Computed values

With optB86b-vdW on r²SCAN geometries, we obtain for Sb in solid solution in ZrN (Fm-3m) (chemical potentials bounded by the elemental phases or spontaneous vacancy formation, competing compounds not considered) (remark: not checked against measurements) an activation energy for interstitial diffusion at equilibrium under Zr-rich conditions, referenced to the most stable site of 9.06 eV and an activation energy for interstitial diffusion at equilibrium under N-rich conditions, referenced to the most stable site of 11.26 eV.